First-principles data

Calculations on Cr3RhN (P-4m2) with PBEsol yield a formation energy per atom of -0.33 eV/atom.